First-principles data

compound; case; method; remark; result
Cl adlayer on the Al-terminated Al3Ti(110) surface; in-plane cell area 1.4 nm²; RPBE//rev-vdW-DF2; not checked against measurements; "mean formation energy per adsorbate (0.7 per nm², against Cl2(g)) -2.04 eV; mean formation energy per adsorbate (2.9 per nm², against Cl2(g)) -2.03 eV; mean formation energy per adsorbate (4.3 per nm², against Cl2(g)) -2.03 eV"
CHC/RuSi(110), CsCl-type, Ru/Si-terminated surface; in-plane cell area 0.97 nm²; RPBE//rev-vdW-DF2; "not checked against measurements; the surface itself rearranges; at best metastable in rev-vdW-DF2"; mean formation energy per adsorbate (9.3 per nm², against CH4(g) and H2(g)) 4.61 eV
(CH3)3CN(ads) layer on TaN(10-11) (ε phase, N-term.); in-plane cell area 1.12 nm²; r2SCAN+rVV10//rev-vdW-DF2; not checked against measurements; "mean formation energy per adsorbate (0.9 per nm², against CH4(g), NH3(g) and H2(g)) 0.74 eV; mean formation energy per adsorbate (1.8 per nm², against CH4(g), NH3(g) and H2(g)) 0.80 eV; mean formation energy per adsorbate (2.7 per nm², against CH4(g), NH3(g) and H2(g)) 0.91 eV; mean formation energy per adsorbate (3.6 per nm², against CH4(g), NH3(g) and H2(g)) 0.99 eV"
SiCl overlayer on NiSi(111) with both Ni and Si exposed; in-plane cell area 1.16 nm²; optB88-vdW//rev-vdW-DF2; "not checked against measurements; the surface itself rearranges; at best metastable in rev-vdW-DF2"; mean formation energy per adsorbate (11.2 per nm², against SiH4(g), HCl(g) and H2(g)) -0.69 eV
N-adsorbed γ-TiAl(110), Al-terminated; in-plane cell area 1.37 nm²; RPBE//rev-vdW-DF2; "not checked against measurements; the surface itself rearranges; lies above a mixture of thinner and denser layers in rev-vdW-DF2; may be far too high, as forms that rebuild the surface were set aside"; "mean formation energy per adsorbate (11.0 per nm², against N2(g)) -1.12 eV; mean formation energy per adsorbate (11.7 per nm², against N2(g)) -1.15 eV; mean formation energy per adsorbate (13.9 per nm², against N2(g)) -1.15 eV"
an adlayer of atomic N on Al-terminated Al3Ta(110); 1.4 nm² cell; RPBE//rev-vdW-DF2; not checked against measurements; "mean formation energy per adsorbate (0.7 per nm², against N2(g)) -0.39 eV; mean formation energy per adsorbate (2.2 per nm², against N2(g)) -0.49 eV"
NH2 on Al-terminated theta-CuAl2(001); in-plane cell area 1.46 nm²; r2SCAN+rVV10//rev-vdW-DF2; "not checked against measurements; the surface itself rearranges; at best metastable in rev-vdW-DF2; may be far too high, as forms that rebuild the surface were set aside"; mean formation energy per adsorbate (14.4 per nm², against NH3(g) and H2(g)) -0.69 eV
an adlayer of Me-amd on Rh(111); 1.01 nm² cell, Me-amd: N,N'-dimethylacetamidinate; r2SCAN+rVV10//rev-vdW-DF2; "not checked against measurements; the surface itself rearranges; at best metastable in rev-vdW-DF2; a forced packing, past saturation; the slab's lower magnetic state isn't used"; mean formation energy per adsorbate (5.0 per nm², against CH4(g), NH3(g) and H2(g)) 5.28 eV